First-principles data

Calculations on the reaction Hf(N(CH3)2)(Cp)* → Hf(N(CH3)2)* + (Cp)* on Si-terminated HfSi(210) (axes b < c < a) with harmonic transition-state theory on RPBE//rev-vdW-DF2 (remark: the saddle has no imaginary mode on a rigid slab; a much lower path may exist) yield a log10 of the forward rate coefficient in s⁻¹ at 200 °C of -11.6, a log10 of the forward rate coefficient in s⁻¹ at 300 °C of -7.3, a log10 of the forward rate coefficient in s⁻¹ at 400 °C of -4.3 and a 300 °C reverse rate constant per site at unit coverages, log10(k/s⁻¹) of 6.1.
With r²SCAN+rVV10, we obtain for the band of the W-O stretch of O bonded to Mo and three W (mixed with the Mo-O stretch of O bonded to Mo and three W; the 2nd highest in wavenumber of 3 such; 2 modes per cell) at the reacting site after the step MoO2Cl* → MoO2* + Cl* (earlier: MoO2Cl2 dissociates at its bond to Cl) on adsorbate-free W(110) (lateral cell size 1.1 nm²) (remark: such values missed their lab check in r2SCAN+rVV10; other bonds also changed, which the equation doesn't show; the product may have lower forms) an intensity-weighted mean harmonic frequency of 398 cm^-1.
With ωB97M-V/C-PCM//B3LYP-D4 with no outer waters, we obtain for the ligand-exchange equilibrium [TiO(H₂O)₅]²⁺ + C₂H₈O₇P₂ ⇌ [Ti(C₂H₈O₇P₂)(OH)₂(H₂O)₂]²⁺ + 2 H₂O in water (ligand, in any protonation state: 1-hydroxyethane-1,1-diphosphonate) (remark: not checked against measurements, and ωB97M-V/SMD's mean absolute error on binding constants is 9.3 log units) a decimal logarithm of the equilibrium constant K at 25 °C of 5.3.
With TASK, we obtain for a Ge vacancy near the interface of SiO2 on Ge(001) (0.8 Å into the Ge from interface 1, at a site bonded to 2 Ge + 2 O) (remark: one site in one model; a metastable level in HSE06; the defect moves or rebonds away from this site; a nearby site is lower; a lower state of another sort isn't counted; includes a wider rearrangement of the stack; not converged with the cell's size; the same calculation in HSE06 missed its lab check) a Fermi energy relative to the Ge VBM at which charge states -2 and -3 are equally stable of 0.26 eV.
With r²SCAN with a full core hole, we obtain for an O atom (of a hydroxyl; neighbours Ga at 1.90 Å (which has 4 O), Ga at 2.06 Å (5 O); H at 0.977 Å; 0.98 Å from the defect) at interstitial H (charge +1; as a hydroxyl; nearest metals Ga at 2.4 Å, Ga at 2.6 Å, Ga at 2.9 Å, Ga at 2.9 Å and In at 3.1 Å) in amorphous In-Ga-O with In:Ga = 1:5 (1 eV broadening applied, energy calibrant: measured ZnO peak) (remark: such values missed their lab check; a learned potential made the glass; includes a lasting rearrangement of the glass) an E_onset (O K-edge, σ = 0.25 Mb) of 534.22 eV, an O K-edge absorption centroid position in the 528–548 eV window of 539.46 eV and a X-ray energy at which the O K-edge absorption has its only peak of 537.2 eV.
With HSE06 hybrid DFT, we obtain for Be on Ga's site next to Hf on Ga's site in beta-Ga2O3 (C2/m) (charge +1, spin 1/2, on the Ga site with 4 O at a mean 1.84 Å and the Ga site with 6 O at a mean 2.00 Å, about C1 symmetry, nucleus: Be with 4 O at 1.60 to 1.87 Å, part of the defect, 1.87 Å from the atom with the most spin) a spin-up minus spin-down p occupation in the atom's PAW sphere of -0.005 electrons.
Calculations on Ta on Ga's site in zinc-blende GaAs (F-43m) (charge 0, spin 1, about Td symmetry, nucleus: Ta with 4 As at 2.52 Å, part of the defect and with the most spin) with r²SCAN on HSE06 geometries yield an integrated spin magnetization in the atom's Voronoi volume of 1.459 electrons.
With PBEsol ΔSCF on r²SCAN+rVV10 geometries, we obtain for a C atom (bonded to 2 H, N and C; C-N 1.47 Å, C-C 1.52 Å) of intact adsorbed Hf(NEtMe)4 on Ru(0001) with one hcp-bound O atom per four top-layer Ru atoms (2×2 periodicity) (adsorbed at an areal density of 0.57/nm²) (remark: not checked against measurements) a core-level C 1s binding-energy shift (relative to C bonded to 2 H, N and C in gaseous Hf(NEtMe)4, after adding the adsorbate-free surface's work function) of -0.11 eV.
With BEEF-vdW on rev-vdW-DF2 geometries, we obtain for an ordered monolayer of the phosphonic acid C10H6F17O3P (R-PO(OH)2 → RPO3* + H2, R = 1H,1H,2H,2H-perfluorodecyl) on clean (110) facet of NiAl (Γ = 3.46 molecules nm⁻², 2/cell) (remark: not checked against measurements) an average reaction energy per adsorbate (uncoated surface and gas as reference, negative = favourable) of -2.74 eV and a bare-substrate work function of 4.91 eV.
With HSE06-D3(BJ)//r²SCAN+rVV10, we obtain for the reaction N-H* + TiF4 → N-TiF3* + HF (first ligand exchange) on β-phase Si₃N₄(0001) at coverages of 6.0 NH₂ nm⁻² and 6.0 NH nm⁻² (periodic cell with a 1.50 nm² cross section) a calculated E_LUMO − E_HOMO of the thin slab before the step (surface states counted) of 4.14 eV, a top of the slab's occupied states referenced to vacuum before the step of -4.86 eV, a position of the initial slab's lowest empty electronic state relative to E_vac of -0.72 eV, a calculated band gap of the thin slab at the transition state (surface states included) of 2.77 eV, a calculated thin-slab Eg including surface states after reaction and desorption of any gaseous byproduct of 3.13 eV and a top of the slab's occupied states referenced to vacuum after the step once any gaseous product has left of -5.50 eV.
Calculations on the Hᵢ–B(C) complex in cubic diamond (carbon) (net magnetization 0 μB (q = 0), 1 μB (q = -1)) with DD-r²SCAN (remark: the pair isn't bound at some charges; one vibration describes it poorly; such barriers missed their lab check, and real ones can be far lower) yield an electron capture barrier Eb (classical, CCD, initial charge state q = 0) of 1.70 eV.
Calculations on Pb(Y) in YAl₃N₄ (Cm) (chemically ordered alloy) with r2SCAN meta-GGA (remark: this charge state isn't settled) yield a Bader charge of the Pb atom in charge state +1 of 1.52 e and a Bader charge of the Pb atom in charge state -1 of 0.88 e.
With harmonic transition-state theory on optB88-vdW//rev-vdW-DF2, we obtain for the dissociation of adsorbed HfHNF into adsorbed HfHN and F on the Hf/N-terminated HfN(100) surface (remark: the same calculation in rev-vdW-DF2 missed its lab check on barriers) a log10 of the forward rate coefficient in s⁻¹ at 200 °C of 0.7, a log10 of the forward rate coefficient in s⁻¹ at 300 °C of 2.8, a log10 of the forward rate coefficient in s⁻¹ at 400 °C of 4.3 and a 300 °C reverse rate constant per site at unit coverages, log10(k/s⁻¹) of 6.1.
Calculations on the first activated complex in the wet oxidation of the In-As bond of InAs cluster In(OH)₂(H₂O)-AsH₂ by H₂O₂ in aqueous solution (6 further explicit waters, etchant at 1 mol/L, multistep oxidation; at this point: In-O forms and 2 H transfers) with B3LYP-D4/C-PCM yield an indium–arsenic separation along the bond to the leaving group of 2.614 Å, an unsigned wavenumber of the imaginary mode of 428 cm^-1, a bond-forming In–O distance of 2.521 Å and an angle between the incoming and leaving groups at the reaction center of 169 °.
Calculations on one impact of a neutral 50 eV Kr atom on Cl-passivated 2×1 Si(100) surface with each dimer atom capped by a single Cl (normal incidence, impact parameter 1.91 Å to Si (1.2 Å below the top) and 0.14 Å to another Si (2.5 Å below the top), slab at 0 K, at the instant of peak force on the projectile) with r²SCAN+rVV10 on r²SCAN geometries (remark: not checked against measurements; one trajectory, not a mean) yield a potential energy with respect to the substrate at rest and the projectile at infinite separation of 17.73 eV.
Calculations on ruthenium diffusing interstitially in tantalum(III) nitride (P-62m) with r2SCAN meta-GGA yield a Bader charge of Ru in the lowest-energy configuration of -1.19 e, a m_Ru, lowest-energy state of 0 μB, a ground-state relaxation volume of 21.4 Å^3, a d_min(Ru-Ta) in the lowest-energy configuration of 2.21 Å and a d_min(Ru-N) in the lowest-energy configuration of 2.24 Å.
Calculations on a random atom in amorphous In-Zn-O with In:Zn = 1:5 (no defects) with LAK ΔSCF on r²SCAN geometries (remark: not checked against measurements; a learned potential made the glass) yield a mean O 1s core-level binding-energy shift over 48 sites (relative to the O mean in the defect-free film) of -0.09 eV, a lowest O 1s core-level shift among 48 sites, relative to the mean O 1s binding energy of the defect-free film of -0.68 eV, a ΔBE(O 1s) relative to the O mean in the defect-free film (max of 48 sites) of 0.66 eV, a 1σ width of the O 1s core-level shift (CLS) distribution for 48 sites of 0.30 eV, a chemical shift of the O 1s binding energy with respect to its average in the defect-free film, averaged over the 6 O atoms bound to 2 In and 2 Zn of -0.19 eV and a chemical shift of the O 1s binding energy with respect to its average in the defect-free film, averaged over the 4 O atoms bound to 1 In and 2 Zn of -0.40 eV.
With harmonic transition-state theory on optB88-vdW//rev-vdW-DF2, we obtain for the reaction Ir(Me-amd)(CO)2* → Ir(Me-amd)(CO)* + CO* on Ir(111) precovered with 7.4 O per nm² (1.61 nm² cell, Me-amd: N,N'-dimethylacetamidinate) (remark: the same calculation in rev-vdW-DF2 missed its lab check on clean surfaces' barriers; the barrier may be too high, as the path starts above the reactants' lowest state; may be too fast, as any rise to the separated fragments isn't counted) a log10 of the forward rate coefficient in s⁻¹ at 200 °C of 5.3, a log10 of the forward rate coefficient in s⁻¹ at 300 °C of 6.6, a log10 of the forward rate coefficient in s⁻¹ at 400 °C of 7.6 and a log10 of the probability of reaction per impinging gas molecule at 300 °C, provided the layer does not block it of 0.0.
Calculations on an O atom (bonded to 1 In and 2 Ga; to 2 In and 2 Ga without the defect; 1.82 Å from the defect) at an O vacancy (charge +2; the missing O was bonded to 1 In and 2 Ga; nearest metals Ga at 2.1 Å, In at 2.1 Å, Ga at 2.2 Å, Ga at 2.6 Å and Ga at 3.4 Å) in amorphous In-Ga oxide (In:Ga = 1:2) with LAK on r²SCAN geometries (remark: such values missed their lab check; a learned potential made the glass) yield a ¹⁷O C_Q of 4.31 MHz.
With HSE06 on r²SCAN geometries, we obtain for an O atom (bonded to 2 In and 1 Zn at 1.93 to 2.14 Å) in amorphous In-Zn-O with In:Zn = 5:1 (defect-free, melt-quenched sample 4) (remark: such values missed their lab check; a learned potential made the glass) a ¹⁷O C_Q of 1.93 MHz.
Calculations on the reaction PtHF5* + H* → PtF5* + H2* on Pt(111) with rev-vdW-DF2 (remark: this method puts whole depositions too far uphill) yield a ΔE of reaction with adsorbates at infinite separation of 0.68 eV.
Calculations on the step HCOOH* + Cl* → HCOO* + HCl* on Rh(211) with a preadsorbed Cl coverage of 5.6 nm⁻² (simulation cell of 1.07 nm² in the surface plane) with harmonic transition-state theory on RPBE//rev-vdW-DF2 (remark: the saddle has no imaginary mode on a rigid slab) yield a log10 of the forward rate constant in s⁻¹ at 200 °C, per site at unit coverages of 5.2, a log10 of the forward rate constant in s⁻¹ at 300 °C, per site at unit coverages of 6.3, a log10 of the forward rate constant in s⁻¹ at 400 °C, per site at unit coverages of 7.1 and a 300 °C reverse rate constant per site at unit coverages, log10(k/s⁻¹) of 11.3.
Calculations on a single Cu adatom at a type-A step edge (square microfacet) of Pd(111) with DFT (PBEsol) (remark: the same calculation in r2SCAN+rVV10 missed its lab check on metal adatoms) yield an adatom adsorption energy at the lower step edge, referenced to the isolated atom (negative if bound) of -4.064 eV.
With PBEsol on HSE06 geometries, we obtain for the Oᵢ–Si(Hf) complex in o-hafnium dioxide (Pca2₁) (charge +1, spin 1/2, about C1 symmetry, nucleus: Hf with 7 O at 2.02 to 2.26 Å, 3.11 Å from the atom with the most spin) (remark: the electron may be partly the host's own; the isotropic part lacks core polarization) a ¹⁷⁷Hf Fermi contact hyperfine interaction of 14.8 MHz and a dipolar ¹⁷⁷Hf hyperfine coupling constant T (A∥ = a_iso + 2T) of 4.73 MHz.
Calculations on Au(Si) in zincblende Ge₀.₅Si₀.₅ (F-43m) (ordered cell, defect charge +1) with DFT (PBEsol) (remark: rough, as its electronic state depends on the k-points; the force constants are rough) yield a stretching force constant between gold and each of its 4 nearest germanium atoms of 5.6 eV/Å².
With DD-r²SCAN, we obtain for the S(O)–Ag(Zn) complex in wurtzite zinc monoxide (most stable geometry for each charge state) (remark: its two charges lie on unlike sites or axes; not checked against measurements) an ε(3+/0) − Ev of 1.05 eV, a pressure coefficient of the (+3/0) charge transition level with respect to the valence band edge of -20 meV/GPa and a shift per unit pressure of the (+3/0) trap depth measured from the conduction band edge, EC − ET of 36 meV/GPa.
Calculations on the reaction Ti(N(CH3)2)3(Cp)* → Ti(cyclo[CCHCHCHCH])(N(CH3)2)3* + H* on Si-terminated C54-TiSi2(111) precovered with 13.2 H per nm² (simulation cell of 1.82 nm² in the surface plane) with harmonic transition-state theory on rev-vdW-DF2 (remark: this method missed its lab check on clean surfaces' barriers; the surface itself rearranges; the layer rearranges into a lower form than its reference; the layer has a lower arrangement that the search missed; counts from the reactant's rearranged layer; the top may be too high, as its layer is in a higher form than the reactant's; the search may have missed a lower arrangement of the layer; may include a further rebuilding of the surface; may be too fast, as any rise to the separated fragments isn't counted) yield a log10 of the forward rate coefficient in s⁻¹ at 200 °C of -0.4, a log10 of the forward rate coefficient in s⁻¹ at 300 °C of 1.3 and a log10 of the forward rate coefficient in s⁻¹ at 400 °C of 2.6.
Calculations on the gas-phase dissociation Pt(OH)(Me-amd)⁻ (rearranged) → Pt(Me-amd)⁻ (rearranged) + OH (Me-amd: N,N'-dimethylacetamidinato) with ωB97M-V//ωB97X-D3(BJ) (remark: not checked against measurements) yield a reaction energy for dissociation at 0 K of 4.09 eV.
Calculations on zirconium atoms randomly occupying copper lattice sites in copper (Fm-3m) (concentration of 12.0 per 100 host sites) with DFT (PBEsol) yield a typical nearest-neighbor distance d(Zr–Zr) of 2.98 Å, a typical nearest-neighbor distance from Zr to Cu of 2.60 Å and a typical nearest-neighbor distance d(Cu–Cu) of 2.45 Å.
Calculations on Ag(Ti) in rutile titanium(IV) oxide (charge -2, spin 1/2, about C2h symmetry, nucleus: Ti with 6 O at 1.87 to 2.05 Å, 3.49 Å from the atom with the most spin, mean of 2 alike) with r²SCAN on HSE06 geometries (remark: hardly checked against measurements for such a metal; in a test radical the isotropic part was over 25% off the all-electron value) yield an A_iso(⁴⁷Ti) of -0.40 MHz and a dipolar hyperfine constant T for ⁴⁷Ti (A∥ = a_iso + 2T) of -0.46 MHz.
Calculations on an SnS-type monolayer of SnSiS2 (Si and S above, Sn and S below) (in a form with no polar shift, on its own relaxed lattice) with DFT (PBEsol) (remark: not checked against measurements; the gap closes away from the polar form, so it's sensitive to the k-mesh) yield an energy relative to the polar phase of 160.22 meV per 4-atom cell.
Calculations on the etch step (*C)3Si• + NF3(g) → (*C)3SiF + NF2(g) (the dangling bond taking F from NF3) on 4H-SiC(0001) with a monolayer of H (one on each outermost Si atom) (periodic slab with a lateral area of 0.98 nm²) with HSE06-D3(BJ)//r²SCAN+rVV10 (remark: on the hexagonally stacked one of this polytype's two terraces) yield a lowest unoccupied energy level of the slab relative to vacuum after the reaction step and removal of any gaseous product of -3.29 eV.